At the HSE level, Sr3SnSeS3 (Pmn21) shows a calculated direct band gap of 0.81 eV, a bandgap calculated with spin–orbit coupling (SOC) of 0.76 eV, a D_calc of 4.19 g/cm3 and a decomposition energy (negative if stable) of 22 meV per atom.
At the r²SCAN level, Pd₂CuZn (P4/mmm) shows a ρ(300 K) of 3 μΩ·cm.
At the r²SCAN with spin-orbit coupling level, Sb₂TeI (R-3m) shows an electronic band gap (r2SCAN meta-GGA, SOC included) of 0.15 eV and a topological bandgap E_g from r2SCAN of 0.15 eV.
At the HSE level, NaAlTe₂ (I-42d) shows a calculated direct band gap of 3.09 eV and a bandgap calculated with spin–orbit coupling (SOC) of 2.91 eV.
According to r²SCAN+rVV10, zinc-blende InSb (F-43m) has a D_calc of 5.65 g/cm3, a decomposition energy (negative if stable) of -184 meV per atom and an energy of cohesion of 2.91 eV atom⁻¹. As measured, InSb (F-43m) has a density of 5.78 g/cm³ (cubic) and a cohesive energy of 128 kcal/mol (four-coordinate structure).
According to r²SCAN, CaSi(BO₃)₂ (R-3) has a D_calc of 3.27 g/cm3, a decomposition energy (negative if stable) of 68 meV per atom and an energy of cohesion of 6.52 eV atom⁻¹.
According to r²SCAN+rVV10, anatase-type SnO2 (I41/amd) (remark: without LO-TO splitting) has a highest-frequency Γ mode without LO–TO splitting of 756 1/cm. In experiments on SnO2 (rutile, P42/mnm), the highest zone-centre phonon is 782 cm⁻¹ (single crystal, B2g, Raman active).
At the r²SCAN+U, averaged at 300 K level, copper(I) chromite (CuCrO₂) (I4₁/amd) shows a mean hole effective mass m_h* of 5.23 mₑ.